r²SCAN run on RbBaZnF6 (space group Imma) finished: F 2p PDOS per atom integrated over occupied states = 5.7, DOS-weighted average of E − E_VBM over occupied F 2p states = -1.65 eV
r²SCAN run on Sr2AcSbO6 (space group P21/c) finished: effective mass of holes along c* = 1.1 m₀, mh* (∥ a) = 4.1 m₀, hole effective mass along [010] = 4.8 m₀
r²SCAN+rVV10 run on CsHgPuS3 (space group Cmcm) finished: Cs 5p PDOS per atom integrated over occupied states = 6.0, DOS-weighted average of E − E_VBM over occupied Cs 5p states = -9.05 eV, Hg 5d PDOS per atom integrated over occupied states = 9.9, DOS-weighted average of E − E_VBM over occupied Hg 5d states = -7.81 eV, Pu 6d PDOS per atom integrated over occupied states = 2.1, Pu 5f PDOS per atom integrated over occupied states = 5.4
r²SCAN run on CuAl3As2Se2 (space group P-4m2) finished: formation energy per atom = -0.68 eV/atom
r²SCAN+rVV10 run on La2SnSb4 (space group P-4m2) finished: volume-specific absorption cross-section σ_abs/V of a small sphere in H₂O (400–700 nm) = 14 μm²/μm³, volume-specific absorption cross-section σ_abs/V of a small sphere in H₂O (700–1350 nm) = 7.0 μm²/μm³
r²SCAN run on Y2Pa2Se7 (space group Imm2) finished: conduction-band effective mass along a = 1.1 m₀, electron effective mass along the c axis = 3.6 m₀, electron effective mass along [010] = 12 m₀
HSE run on RbTl2Ni2F7 (space group I4/mmm) finished: size of the largest magnetic moment inside any nickel atomic sphere = 1.74 μB
r²SCAN+U run on Ag2NiF4 (space group Pbam) finished: Vzz(Ag) = -5.92 ×10²¹ V/m², Ag-site field-gradient asymmetry parameter = 0.05, Vzz(Ni) = -3.06 ×10²¹ V/m², Ni-site field-gradient asymmetry parameter = 0.17, magnitude of CQ(Ni) = 12.0 MHz, frequency of the uppermost Ni NQR line = 6.02 MHz
r²SCAN run on Ba2Cu3O4I2 (space group I4/mmm) finished: spin contribution to the total magnetic moment with SOC = 0.93 μB per formula unit
r²SCAN shifted to the HSE06 gap run on KRhP4O12 (space group C2/m) finished: long-wavelength refractive index = 1.60, clamped-ion dielectric permittivity ε(∞) = 2.58, n(589 nm) = 1.62, Δn (long-wavelength limit) = 0.054, birefringence at 589 nm = 0.063, Abbe coefficient = 44
r²SCAN run on Ti2AgAl (space group P4/mmm) finished: absorptive part ε2 of the interband dielectric function averaged from 800 to 2500 nm = 28
r²SCAN run on MgTa2Ir2 (space group P4/mbm) finished: reflectance at 450 nm = 52 %, reflectance at 550 nm = 51 %, reflectance at 633 nm = 53 %, reflectance at 650 nm = 53 %
r²SCAN+rVV10 run on C8H10N2OS (space group P-1) finished: ratio of bulk to shear moduli (K/G) = 2.57, longitudinal acoustic velocity = 3.99 km s⁻¹, transverse wave speed cT = 2.02 km s⁻¹, Debye velocity = 2.26 km s⁻¹, Debye temperature = 317 K, lower limit of lattice thermal conductivity = 0.99 W/(m·K)
r²SCAN+U run on CaFe2O2(AsO4)2 (space group C2/m) finished: avg. Bader vol. (Ca) = 12.5 Å3, avg. Bader vol. (Fe) = 7.0 Å3, avg. Bader vol. (As) = 7.7 Å3, avg. Bader vol. (O) = 14.1 Å3
HSE run on ScAsTe (space group P4/nmm) finished: computed fundamental gap including spin–orbit effects = 0.00 eV
r²SCAN run on Sc2Hf2Sn2C (space group I4/mmm) finished: absorptive part of the interband relative permittivity at 3 eV = 13, absorptive part of the interband relative permittivity at 5 eV = 10